crystal	system	method	remark	distance from the attacked Si to the molecule's F [Å]
organosilicate glass (SiCOH) with two methyl groups to three Si (modelled as Si27C18O45H54)	reaction Si-CH3 + HF → Si-F + CH4 of one molecule with one Si-CH3 bond, at one 1.84 Å bond picked as typical, with the attacked Si bonded to 3 O and 1 C, and the leaving C to 3 H and 1 Si at angles of 110°, 111° and 111° to the bond, in the product	r²SCAN+rVV10	the glass is a bond-switching model	1.59